Calculated properties

formula & symmetry & functional & specific surface energy [J/m^2] \\
\hline
tetragonal Fe4Pt5 (100) surface & I4/mmm & r²SCAN & 2.0 \\